Simulation summary

formula; symmetry; system; theory; remark; result
HgZnGe2O6; C2/c; -; hybrid DFT (HSE06); -; theoretical bandgap energy 3.11 eV
VW2B4; Immm; (015) surface; DFT (r2SCAN); -; surface energy per unit area 2.35 J/m²
TmPt₉Sb₂; P3̄m1, trigonal; -; DFT (r2SCAN); 4f levels left out; theoretical bandgap energy 0.00 eV
ordered Ga₀.₅Al₀.₅Te; P6₃mc, hexagonal; -; r²SCAN+rVV10; -; incompressibility 26 GPa